(100)-oriented Mg$_{2}$Ge$_{2}$As$_{3}$P surface in C2, outermost layer a half-occupied layer of As, subsurface MgGe, from the bulk band edges by HSE06 → electron affinity 3.8 eV
(110)-oriented LiSr$_{2}$Fe$_{2}$N$_{3}$ surface in C2/c, outermost layer FeN, subsurface Sr, from the bulk band edges by r²SCAN → electron affinity 2.2 eV